DFT results

- tetragonal (P42/nmc) HfO2 with Sc on 3.12% of the cation sites and F on 1.56% of the anion sites, stress-free, one quasi-random Hf31ScO63F cell: DFT-r2SCAN (remark: the same calculation in r2SCAN+rVV10 missed its lab check; the tetragonal cell has distorted in this method) energy relative to the polar Pca21 phase 73.7 meV per formula unit
- polar orthorhombic (Pca21) ZrO2 with La on 3.12% of the cation sites, Al on 3.12% of the cation sites and compensating vacancies on 1.56% of the O sites, stress-free, one quasi-random Zr30LaAlO63 cell: DFT-PBEsol (remark: not checked against measurements) mean optical permittivity 5.46
- model ruthenium native oxide, disordered RuO₂ on Ru(0001), OH density 3.8 per nm², inhibitor layer of (dimethylamino)trimethylsilane (bound by SiMe3(NMe2) + H* → SiC3H9* + C2H7N), cell footprint 1.57 nm²: r²SCAN+rVV10 (remark: this method missed its lab check on layers' densities and losses; one patch of a glass that a learned potential made) reaction energy per added molecule (from 0 to 0.6 per nm²) -1.12 eV, reaction energy per added molecule (from 0.6 to 1.3 per nm²) -1.12 eV, reaction energy per added molecule (from 1.3 to 1.9 per nm²) -0.98 eV, reaction energy per added molecule (from 1.9 to 2.5 per nm²) -0.50 eV, reaction energy per added molecule (from 2.5 to 3.2 per nm²) 0.48 eV
- SnO2 (P42/mnm) with Sb on 2.08% of the Sn sites (5.7×10²⁰ cm⁻³), periodic array of neutral dopants, at the undoped r2SCAN lattice, no spin-orbit coupling: DFT-r2SCAN (remark: not checked against measurements) shift of the valence band edge on doping (aligned at the host's cores) -0.021 eV, spectral weight kept by the valence band edge 98 %, share of the valence band edge on Sb 0.0 %, shift of the conduction band edge on doping (aligned at the host's cores) -0.098 eV, spectral weight kept by the conduction band edge 98 %, share of the conduction band edge on Sb 3.0 %
- the gas-phase dissociation PH2(NHMe) → PH2 + NHMe: PBE0-D3(BJ)//ωB97X-D3(BJ) (remark: not checked against measurements) bond dissociation energy at 0 K 2.94 eV
- (001)-oriented SrVO₃/P4mm-PbTiO₃/SrVO₃ heterostructure with SrO-terminated electrodes under short-circuit boundary conditions, thickness 17 cation planes, terminated by TiO₂, SrVO₃ in the cubic perovskite structure strained to match the ferroelectric, abrupt junctions, single-domain state: spin-polarized r²SCAN+rVV10 on geometries relaxed without spin (remark: the same calculation in HSE06 missed its lab check; sensitive to spin; carriers spilled into the film in r2SCAN+rVV10, so barriers and fields reflect a pinned band edge, not the interface) electron barrier (interface that the polarization points away from) 1.05 eV, electron barrier (interface that the polarization points toward) -0.57 eV, hole barrier (interface that the polarization points away from) 0.91 eV, hole barrier (interface that the polarization points toward) 2.54 eV
- amorphous phase of InGaZnO₄ (270 K/ps quench), O atom (bonded to 1 In and 3 Zn; 2.82 Å from the defect) at interstitial H (charge -1; as H on metal; nearest metals Zn at 1.7 Å, In at 1.9 Å, Ga at 2.9 Å, In at 3.1 Å and Ga at 3.5 Å): DFT-r2SCAN (remark: such values missed their lab check; a learned potential made the glass; usually not the lowest form at this charge; includes a lasting rearrangement of the glass) quadrupole coupling C_Q of ¹⁷O -1.42 MHz, field-gradient asymmetry η 0.57
- Cu-doped Σ7 (321)[1̄11] symmetric tilt grain boundary of fcc Rh, segregant areal density 1.23 nm^-2: DFT-r2SCAN (remark: this method missed its lab check) segregation energy from its most stable site in bulk Rh (negative if bound) (most stable site) -0.19 eV